Simulation summary

Within r²SCAN ΔSCF on HSE06 geometries, a Si atom (bonded to 2 O at 1.61 to 1.63 Å and 2 Si at 2.32 to 2.35 Å; 2.3 Å from the defect's centre; 1.3 Å into the Si from the interface) at a regular Si-Si bond with added H (charge 0; spin moment 1 μB; 1.8 Å into the Si from the interface) in a stack of SiO2 on Si(001) (model 2) (remark: atoms' shifts narrowly missed their lab check; one small model of the interface; the mean of any spin-split line; atoms move off their sites; the passivant doesn't stay bonded at the defect; the named bond stays whole, and another breaks; the frozen core made Si's shifts 12% too large in test molecules) is found to have a defect-induced shift in the Si 2p binding energy of the same atom of -0.15 eV.